Computed values

With PBEsol, we obtain for ZrAgGe [I4/mmm, #139] (+1% strain along [110], no Poisson relaxation) a near-Fermi-level density of states (DOS, window half-width ≈ 0.2 eV) of 0.289 states/eV per atom, a strain energy per atom of 1.441 meV per atom and an axial stress under uniaxial loading (tensile positive) of 2.795 GPa.